Task: estimate the LAK on r2SCAN geometries result for an O atom (bonded to 1 In and 2 Ga; 2.71 Å from the defect) at an O vacancy holding two H (charge 0; as two H on metals; the missing O was bonded to 1 In and 3 Ga; nearest metals Ga at 2.1 Å, Ga at 2.1 Å, In at 2.3 Å, Ga at 2.8 Å and In at 3.5 Å) in a-In-Ga-O (cation ratio In:Ga = 1:5) (remark: such values missed their lab check; a learned potential made the glass).
Answer: ¹⁷O quadrupolar coupling constant C_Q 5.82 MHz